Computed values

CuGeAsTe (I212121), (001) surface
functional: r²SCAN+rVV10
γ_surf: 0.63 J/m2

K2Ca2Si2O7 (P63/mcm)
functional: hybrid DFT (HSE06)
calculated bandgap: 4.55 eV

Ba₄InTaO₈ (Cmmm)
functional: DFT (r2SCAN)
atomic volume: 16.6 Å³ per atom

Cu3PS4 (Pmn21)
functional: DFT (r2SCAN)
formation enthalpy: -0.37 eV/atom

Ti₅Te₄ (I4/m)
functional: DFT-PBEsol
shear modulus: 45 GPa
elastic modulus: 113 GPa

wurtzite LiCl
functional: hybrid DFT (HSE06)
magnetization M: 0.00 Bohr magnetons per atom

rock-salt HgTe (Fm3̄m), Vac_Hg[0]
functional: r²SCAN+rVV10
total magnetic moment change ΔM upon vacancy formation: 0.00 μB

YSc₁₅Ta₁₆O₆₄ (C2)
functional: DFT (r2SCAN)
formation enthalpy: -3.48 eV/atom